Simulation summary

gaseous LaCl3(C2H4)⁻, doublet, anion of: trichloro(ethylene)lanthanum / ωB97X-D3(BJ) / smallest angle between two La–Cl bonds at the same La atom 107 degrees / widest Cl–La–Cl angle 116 degrees